DFT results

Sc$_{3}$Zr in P$\bar{6}$m2, no. 187, Na on the Zr site, 1 in 9 by SevenNet-0 (machine-learned potential) => substitution energy 1.62 eV
Ge$_{3}$Si in P2$_{1}$/m, no. 11, Sb on the Ge site (site 4 of 6), 1 in 24 by vdW-DF2 (remark: doubtful: it includes the strain energy of another functional's geometry) => substitution energy 0.73 eV